Computed values

Within r2SCAN meta-GGA, ordered NaGa₀.₅Al₀.₅SiO₄ [P2₁] (remark: without LO-TO splitting) is found to have a highest zone-center phonon frequency of 1086 cm-1.